When HfNi6As in P4/mmm is calculated with MACE-MPA-0 (machine-learned potential), the G_Hill is 77.23 GPa, the aggregate Young's modulus Y (VRH) is 202.3 GPa, the elastic tensor component C11 is 263.0 GPa, the elastic tensor component C12 is 130.8 GPa, the elastic tensor component C13 is 136.4 GPa and the elastic tensor component C33 is 258.4 GPa.

When Y2HfZrZn12 in P-6m2 is calculated with DFT-PBEsol, the ΔE_f is -0.28 eV per atom.